formula & symmetry & case & theory & remark & result \\
\hline
SrLaCuSe3(0 1 0) slab & #11 & 4.1 Å film & SG4 & - & ionization energy 4.8 eV \\
Ta2NbWC2 & P3m1 & neutral Nb-on-W antisite, 24-atom cell & r²SCAN & - & mean outward shift of the defect site's first shell of neighbours 0.023 Å; largest shift of a host atom 0.025 Å \\
CrFe2PtPd2 & #12 & - & BEEF-vdW & - & net moment 1.5 μB/atom \\
Ca6GeO8 & Fm-3m & neutral O interstitial, 30-atom cell, from the pure elements & SCAN & doubtful: it includes the strain energy of another functional's geometry & defect formation energy 0.4 eV \\
CsCl-type CaHg & Pm-3m & (110) surface, 7.9 Å film & r²SCAN & - & surface energy 0.7 J/m2 \\
K2Ag2GeSe4 & Fddd & (010) surface, 10.2 Å film & HSE & - & theoretical smallest direct gap 2.444 eV \\
LiScPdSn(1 1 0) slab & #216 & 11.4 Å film & MGGAC & - & theoretical band gap 0.0 eV \\
LiCa2NTe & #123 & zinc atom occupying a lithium lattice site, 1 in 6 & AM05 & doubtful: it includes the strain energy of another functional's geometry & substitution energy 0.9 eV \\